Formula & Symmetry & Functional & Volume [Å³ per atom] \\
\hline
As$_4$B$_5$In$_2$P$_3$ & R3m & GGA-PBEsol & 15.9 \\